Calculated properties

At the r2SCAN meta-GGA level, AcCu2Al2 (I4/mmm, tetragonal) shows a net moment of 0.00 μB per atom.